Calculated properties

Cr₉O₂S₂₂Sr₆ in R-3, #148 (calculated at 600 K) was studied in r²SCAN, where its median free path of the heat carriers equals 5.9 nm, its median group velocity of heat-carrying phonons equals 2.0 km s⁻¹ and its median lifetime of the phonons responsible for heat conduction equals 2.5 ps.